First-principles data

crystal & space group & case & theory & remark & result \\
\hline
bare W(100) surface & - & one impact of a neutral 8 eV He atom, normal impact, in-plane distance from the aim point 1.87 Å for outermost-layer W and 0.60 Å for W at depth 1.5 Å, sample at 0 K, depths referenced to the topmost host atom, negative outward & r2SCAN molecular dynamics & one trajectory, not a mean & gain in potential energy (at 21.7 fs) 6.69 eV; gain in potential energy (at 27.3 fs) 4.96 eV; gain in potential energy (at 37.7 fs) 2.90 eV; gain in potential energy (at 45.8 fs) 1.14 eV; gain in potential energy (at 49.5 fs) 0.67 eV; gain in potential energy (at 56.5 fs) 0.44 eV \\
the aqueous cleavage of the Si-N bond of Si(NH2)F2-NHSiH3 (a cluster model of silicon nitride) by water (helped by NH3) & - & 3 further explicit waters, etchant at 1 mol/L, an alternative to the lowest path found, associative path & PBE0-D3(BJ)/SMD//B3LYP-D4 & this method missed its lab check; ωB97M-V's Si-N barriers are far below those from measured etch rates & Gibbs energy barrier at 25 °C (largest rise from the reactants or any minimum reached first) 45.7 kJ/mol \\
(100)-oriented Si0.5Ge0.5 with a 2×1 surface whose dimer atoms each carry one H & - & etch step (*Ge)2(*GeH)SiH + HCl(g) → (*Ge)(*GeH)SiHCl + *GeH (HCl breaking the Si-Ge back bond), Si site with initial bond lengths Si-H 1.49 Å and Si-Ge 2.38, 2.39, 2.45 Å, breaking the 2.38 Å bond, 1.22 nm² cell & r2SCAN+rVV10 & not checked against measurements; one random arrangement of the alloy & adsorption energy before reaction (negative if bound) -0.20 eV; reaction energy (from the separated reactants to the product) -0.04 eV; reaction energy (from the separated reactants to the product, at the best site found) -0.20 eV \\
unsupported (001) nanosheet comprising 6 cationic layers of m-ZrO2 (P21/c) & - & 2x1 cell, bare film, In-doped at 2 Zr sites with 1 O vacancy, cell area 54 Å², dopants in the 2nd cation layer & r2SCAN on r2SCAN+rVV10 geometries & not checked against measurements & solution energy (taking up bixbyite In2O3 and giving off monoclinic ZrO2) 0.608 eV per In; change on doping in the vacuum-level step (face near the dopants minus far face) -1.12 eV \\
amorphous Mo72Si18N10 & - & melt-quenched, atoms at rest & LDA + Kubo-Greenwood on PBEsol geometries & the same calculation in r2SCAN missed its lab check on glasses; quenched so fast that a real film may be bonded otherwise; a learned potential made the glass & residual resistivity 136 μΩ cm \\
(2×1)-reconstructed Si(100) surface with one Si–NH2 and one Si–H per dimer, all Si–NH2 on the same side of the row & - & C atom (in C5H2F6O2; bonded to 2 C and O) of reacted hexafluoroacetylacetone (enol) (inserted into a surface Si-Si bond), 0.85 nm⁻² coverage & r2SCAN on r2SCAN+rVV10 geometries & other products may be lower; less sure, as electrons probably drifted into a level that the hole pulls down & Bader charge of C (with the core hole, counting its charge) -0.54 e; adsorbate's gain of Bader electrons with the core hole (which overstates the charge transfer) 0.25 \\
amorphous 5:1:6 indium-gallium-zinc oxide & - & Zn atom (bonded to 4 O; 3.67 Å from the defect) at an O vacancy holding one H (charge +1; as H on metal; the missing O was bonded to 2 In and 1 Ga; nearest metals Ga at 1.8 Å, In at 2.5 Å, In at 2.5 Å, Zn at 3.2 Å and In at 3.6 Å) & r2SCAN meta-GGA & such values missed their lab check; a learned potential made the glass & quadrupole coupling C_Q of ⁶⁷Zn 19.2 MHz; field-gradient asymmetry η 0.48 \\
aqueous-phase [Sn(HPO4)(OH)3(H2O)2]− & - & octahedral, singlet, ligand bound by 1 phosphoryl O, protonated at phosphoryl O; ligand, in any protonation state: phosphate & B3LYP-D4/C-PCM with no outer waters & - & highest harmonic wavenumber 3793 cm-1 \\
α-cristobalite SiO2(101) with 4.9 single silanols per nm² & - & band of the rock of CH2 bonded to C and N (mixed with the C-C stretch of CH2 bonded to C and N; the 3rd highest in wavenumber of 4 such; one mode per cell) at the reacting site after the step O-H* + SiMe3(NC4H8) → O-SiMe2(NC4H8)* + CH4, 1.6 nm² cell & DFT (PBEsol) & not checked against measurements; the product may have lower forms & infrared intensity (per cell, field normal to the surface) 1.0 km/mol \\
Ni-for-Si substitution at the (131) twin interface in TiSi2 with the C54 structure & - & 0.73 nm² of boundary area per solute atom, cell axes in order of increasing length a, b, c & RPBE & not checked against measurements & segregation energy from a substitutional site in bulk TiSi2 (negative if bound) (most stable site) -1.08 eV \\
the reaction SiCl2N(C(CH3)(NCH(CH3)2))(CH(CH3)2)* → iPr-amd* + SiCl2* on Ni/Si-terminated NiSi(010) (axes b < a < c) & - & iPr-amd: N,N'-diisopropylacetamidinate & optB88-vdW//rev-vdW-DF2 & the same calculation in rev-vdW-DF2 missed its lab check; the surface itself rearranges & activation barrier from the adsorbed reactant 0.67 eV \\
amorphous InGaZnO4 & - & O atom (bonded to 1 In and 2 Ga; 3.57 Å from the defect) at an O vacancy holding one H (charge -1; as H on metal; the missing O was bonded to 2 In and 2 Zn; nearest metals Zn at 1.8 Å, Zn at 2.0 Å, In at 2.1 Å, In at 2.6 Å and Zn at 3.8 Å) & LAK on r2SCAN geometries & such values missed their lab check; a learned potential made the glass; it may ionize in a larger cell; metals trap two of the electrons, and in HSE06 such forms are almost never as stable as charge +1 & quadrupole coupling C_Q of ¹⁷O 4.72 MHz \\
clean MgO(100) slab & - & ligand transfer O* + CH3COCl → O-CO(CH3)* + Cl*, which hands Cl to a top Mg atom (originally bonded to 5 O), in-plane supercell area: 1.41 nm2 & r2SCAN+rVV10 & - & Bader charge of the reacting Mg atom at the transition state 1.75 e; Bader charge of the reacting O atom at the transition state -1.56 e; Bader charge of the reacting C atom at the transition state 1.23 e; Bader charge of the reacting Cl atom at the transition state -0.39 e \\
bimolecular gas-phase exchange SnH3(CH3) + BH3 → SnH4 + BH2CH3 & - & - & CCSD(T)//ωB97X-D3(BJ) & not checked against measurements & reaction enthalpy at 298 K -25.4 kJ/mol \\
clean Ge(100)-p(2×2) with buckled dimers & - & Ge atom (in Cl2Ge; bonded to 2 Cl, and to Ge of the surface) of reacted GeCl4 (split into Cl2Ge (on Ge) and 2 × Cl (on Ge)), 0.78 nm⁻² coverage & HSE06 ΔSCF on r2SCAN+rVV10 geometries & not checked against measurements; a 3p hole stands in for the 3d one; other products may be lower; less sure, as electrons probably drifted into a level that the hole pulls down & core-level Ge 3d5/2 binding-energy shift (relative to Ge bonded to 4 Cl in gaseous GeCl4) -4.11 eV \\
InAl3P4 & P-43m & Pt(In), ordered phase of the alloy & HSE06 hybrid DFT & - & lowest stable charge -2 e \\
amorphous Ga-Zn oxide (Ga:Zn = 5:1) & - & Ga atom (bonded to 4 O at 1.82 to 1.88 Å), defect-free, quenched sample 8 & LAK on r2SCAN geometries & such values missed their lab check; a learned potential made the glass & quadrupole coupling C_Q of ⁷¹Ga 12.7 MHz \\
single Au adatom at a close-packed step on the Pt(100) surface & - & - & transition-state theory on r2SCAN+rVV10 & this method missed its lab check on barriers; the program warned about an electronic state & rate per path of descending the step by a hop (25 °C) 9.7 s⁻¹; rate per path of descending the step by a hop (100 °C) 1800 s⁻¹; rate per path of descending the step by a hop (250 °C) 710000 s⁻¹; rate per path of descending the step by a hop (400 °C) 1.9e+07 s⁻¹ \\
corundum (aluminium oxide) & - & nearest-neighbor N(O)–V(O) pair, total magnetic moment 0 μB for q = +3 and 1 μB for q = +2, metastable configuration at q = +2 & HISS & it has rearranged away from the named sites; a lower electronic state was found; such values missed their lab check & vertical emission energy if radiative (electron capture at charge +3) 2.62 eV; vertical photoionization energy (hole release from charge +3) 6.82 eV \\
N vacancy with added 2 H near the interface of pseudomorphic Al0.25Ga0.75N on GaN(0001) & - & depth 1.6 Å in the GaN, Ga-polar (0001) face against Al0.25Ga0.75N, interface 1 & r2SCAN meta-GGA & one site in one model; not checked against measurements & passivation reaction energy (negative if exothermic) exchanging atoms with H2 molecules (Fermi level at mid-gap of GaN) 0.25 eV \\
baddeleyite (zirconium oxide) & - & nearest-neighbor Cl(O)–F(O) pair, charge +1, spin 1/2, on the O site with 3 Zr at a mean 2.09 Å and the O site with 3 Zr at a mean 2.09 Å, about C1 symmetry, nucleus: Zr with 7 O at 2.05 to 2.26 Å, 3.23 Å from the atom with the most spin & HSE06 hybrid DFT & hardly checked against measurements for such a metal; much of the isotropic part may be the PAW potential's error; the isotropic part is numerically unsure by about 3 MHz; the orbital term is left out, and may be large; the isotropic part lacks core polarization & principal ⁹¹Zr hyperfine value (smallest in size) 3.04 MHz; principal ⁹¹Zr hyperfine value (middle in size) 4.78 MHz; principal ⁹¹Zr hyperfine value (largest in size) 6.35 MHz \\
bare Co(0001) & - & surface Co atom (bonded to 9 Co, and to Ga of the adsorbate; level with the adsorbate-free surface's top heavy atom; one of 3 alike) beside reacted GaCl3 (split into ClGa (on Co) and 2 × Cl (on Co)), coverage 1.19 per nm² & RPBE ΔSCF on r2SCAN+rVV10 geometries & its lab check passed, but had no case like this; its calibration, in a metal, may not carry over; other products may be lower; about the mean of a spin-split line & core-level Co 2p3/2 binding energy (from the Fermi level, calibrated to one measured line) 778.15 eV \\
the reaction HI* → H* + I* on Rh(111) precovered with 9.9 CO per nm² & - & 1.01 nm² cell & RPBE//rev-vdW-DF2 & - & reverse activation barrier from the separately adsorbed products 1.61 eV \\
reaction MoOCl4* + H* → MoOCl3* + HCl* on Si-terminated tetragonal MoSi2(112) precovered with 7.3 H per nm² & - & periodic surface cell of 1.24 square nanometres & harmonic transition-state theory on optB88-vdW//rev-vdW-DF2 & the same calculation in rev-vdW-DF2 missed its lab check on clean surfaces' barriers; the layer rearranges into a higher form than its reference, and a lower one may exist; the surface itself rearranges; the barrier may be too low, as DFT didn't follow the whole path; DFT didn't follow the whole path; may be too fast, as any rise to the separated fragments isn't counted; further bonds break past the saddle & log10 of the forward rate constant in s⁻¹ (200 °C, per site at unit coverages) -7.6; log10 of the forward rate constant in s⁻¹ (300 °C, per site at unit coverages) -4.0; log10 of the forward rate constant in s⁻¹ (400 °C, per site at unit coverages) -1.5 \\
a single Ru adatom at a B step (with a triangular microfacet), with Ta in every third site of its edge, of Ru(0001) & - & - & RPBE & the same calculation in r2SCAN+rVV10 missed its lab check on barriers; the added element's arrangement is assumed & hopping barrier on the upper terrace 0.717 eV; hopping barrier along the step's foot 0.668 eV; barrier for descending the step by a hop, from its upper edge 0.827 eV; Ehrlich-Schwoebel barrier by a hop (descent saddle less terrace saddle) 0.053 eV; barrier for descending the step by exchange, from its upper edge 0.652 eV; Ehrlich-Schwoebel barrier by exchange (descent saddle less terrace saddle) -0.122 eV \\
Pb-substituted Ruddlesden-Popper Sr5Ti4O13 (4 Pb on Sr sites per 2 f.u.) & - & lowest-energy configuration located, stress-free, space-group symmetry P-1, ideal Ruddlesden-Popper axes with a ≤ b, clamped single domain at 0 K & DFT-LDA & the same calculation in r2SCAN+rVV10 missed its lab check & permittivity between fields of ±1 MV/cm (along a) 136; polarization induced by 1 MV/cm (along a) 12.00 μC/cm²; energy density stored at 1 MV/cm (along a) 5.20 J/cm³ \\
Pca2₁ ZrO2 with 6.25% Nd on cation sites, compensated by vacancies on 1.56% of O sites & - & (001) film, -2% biaxial strain, one Zr30Nd2O63 SQS & DFT (PBEsol) & not checked against measurements & lattice constant a 5.173 Å; lattice constant b 4.972 Å; lattice constant c 5.182 Å \\
bare m-HfO2(-111) surface & - & surface Hf atom (bonded to 6 O, and to C of the adsorbate; 0.7 Å below the adsorbate-free surface's top heavy atom) beside the adsorbed product of the step GaEt3 → GaEt2* + Et*, 0.76 nm⁻² coverage & HSE06 ΔSCF on r2SCAN+rVV10 geometries & its lab check passed, but had no case like this; the product may have lower forms; less sure for a transition metal in a compound & core-level Hf 4f7/2 binding-energy shift (relative to the substrate's own line) -0.50 eV \\
reaction Ir(C2H4)2(acac)* → Ir(C2H4)2* + acac* on Ir(211) precovered with 7.7 CO per nm² & - & 1.82 nm² cell, acac: acetylacetonate & harmonic transition-state theory on r2SCAN+rVV10//rev-vdW-DF2 & the same calculation in rev-vdW-DF2 missed its lab check on clean surfaces' barriers; the barrier may be too high, as the path starts above the reactants' lowest state; DFT didn't follow the whole path; may be too fast, as any rise to the separated fragments isn't counted & log10 of the forward rate constant in s⁻¹ (200 °C) 9.6; log10 of the forward rate constant in s⁻¹ (300 °C) 10.2; log10 of the forward rate constant in s⁻¹ (400 °C) 10.6; log10 of the reaction probability per collision from the gas (300 °C, if the layer doesn't block it) 0.0 \\
silicon-rich hydrogenated amorphous silicon nitride (SiN:H) with 13% H (modelled as Si52N56H16) & - & reaction Si-Si + H2 → Si-H + H-Si of one molecule with one Si-Si bond, at one 2.26 Å bond picked for a low transition state, with the attacked Si bonded to 3 N and 1 Si, and the leaving Si to 3 N and 1 Si at angles of 96°, 109° and 122° to the bond, with the molecule beside it, before it reacts & r2SCAN+rVV10 & the glass is a bond-switching model & Bader charge of the attacked Si 2.60 e; Bader charge of the leaving Si 2.04 e; Bader charge of the molecule's attacking H 0.00 e; Bader charge of the transferred H -0.01 e \\
B on Si's site with added H near the interface of pseudomorphic Si0.75Ge0.25 on Si(001) & - & in the Si0.75Ge0.25, 7.6 Å away from interface 1 & r2SCAN meta-GGA & one site in one model; the passivant doesn't stay bonded at the defect; not checked against measurements & binding energy (positive if bound) relative to a free H atom (charge -1 before and after) 0.47 eV \\
a Ge dangling bond (backed by three Si) near the interface of SiO2 on relaxed Si0.75Ge0.25(001) & - & 0.5 Å into the Si0.75Ge0.25 from interface 2, total charge +1, reaction: Ge-H + H in a bond of the channel → bare Ge + H2 & r2SCAN meta-GGA & one path at one site in one model; may include a change elsewhere in the stack; the same calculation in HSE06 missed its lab check & energy of the transition state relative to the neutral dangling bond alone, H2 in the gas and a hole at the valence edge of Si0.75Ge0.25 1.12 eV; energy of the final state relative to the neutral dangling bond alone, H2 in the gas and a hole at the valence edge of Si0.75Ge0.25 0.57 eV \\